Computed values

Ni₂Mo₃VB₄ (space group Amm2) was studied in r2SCAN, where its shear modulus equals 169 GPa and its Young's modulus equals 427 GPa.